Task: estimate the r2SCAN result for NaSr2DyF8 (I-4m2).
Answer: splitting of the top two valence bands 0.04 eV

Q: What does r2SCAN give for Cs$_2$PdPt$_3$O$_6$ (R$\bar{3}$m, #166)?
A: The calculated direct band gap with SOC is 0.53 eV.

Task: estimate the r2SCAN result for Sr$_{11}$Ge$_4$N$_6$ (P4/nbm, #125).
Answer: mean atoms-in-molecules (AIM) basin volume for Sr 20.3 Å^3, mean atoms-in-molecules (AIM) basin volume for Ge 38.3 Å^3 and mean atoms-in-molecules (AIM) basin volume for N 20.0 Å^3

Q: What does HSE06 give for Pd$_2$Au$_8$Sn (C2/m, #12)?
A: The calculated energy band gap is 0.0 eV.

Task: estimate the r2SCAN result for BaIr$_2$O$_6$ (R3, #146).
Answer: mean atoms-in-molecules (AIM) basin volume for Ba 25.2 Å^3, mean atoms-in-molecules (AIM) basin volume for Ir 11.3 Å^3 and mean atoms-in-molecules (AIM) basin volume for O 13.3 Å^3

Q: What does r2SCAN give for Sc$_2$Co$_2$Ge (Immm, #71)?
A: The Ge 4p electron count per atom (filled states) is 3.4 and the band center ε_4p − E$_F$ of occupied Ge states is -3.34 eV.

Task: estimate the r2SCAN result for La2PdIn3 (Pmm2).
Answer: ε″ (interband, 3 eV) 12 and ε″ (interband, 5 eV) 6.8

Q: What does r2SCAN give for La2Pt4AuSn3 (P-4m2)?
A: The width of the energy range where the principal components of Re ε differ in sign is 0.00 eV and the mean imaginary part of the interband dielectric function from 800 to 2500 nm is 32.

Task: estimate the r2SCAN result for Sr$_4$Pd$_3$Zn (Pmm2, #25).
Answer: atomic volume 28 Å³/atom

Q: What does r2SCAN+U give for Co2VO3(PO4) (Cm)?
A: The site-projected magnetic moment of Co is 2.59 Bohr magnetons and the site-projected magnetic moment of V is 0.10 Bohr magnetons.

Task: estimate the r2SCAN result for SrFeAuP (P4/nmm, #129).
Answer: formation energy from the elements -0.7 eV/atom

Q: What does r2SCAN+U give for Fe3O4F2 (C2/m)?
A: The shear modulus is 74.8 GPa, the elastic modulus (E) is 194 GPa, the ν is 0.30, the ρ$_{calc}$ is 4.68 g/cm3, the hydrostatic bulk modulus is 152 GPa and the universal anisotropy is 1.7.

Q: What does r2SCAN give for PdTi$_2$S$_4$ (Fd$\bar{3}$m, #227)?
A: The g(E$_F$) is 0.22 per eV per atom.

Q: What does r2SCAN give for La3Au4Si2 (C2/m)?
A: The average La Bader charge is 1.68 e, the average Au Bader charge is -1.09 e and the average Si Bader charge is -0.33 e.

Q: What does r2SCAN give for TiCu6Zn6 (Immm)?
A: The Ti 3d electron count per atom (filled states) is 3.1, the band center ε_3d − E$_F$ of occupied Ti states is -1.28 eV, the Cu 3d electron count per atom (filled states) is 9.8, the band center ε_3d − E$_F$ of occupied Cu states is -3.29 eV, the Zn 3d electron count per atom (filled states) is 10 and the band center ε_3d − E$_F$ of occupied Zn states is -7.48 eV.

Q: What does r2SCAN give for SrTl2 (P63/mmc)?
A: The width of the energy range where the principal components of Re ε differ in sign is 0.00 eV and the mean imaginary part of the interband dielectric function from 800 to 2500 nm is 29.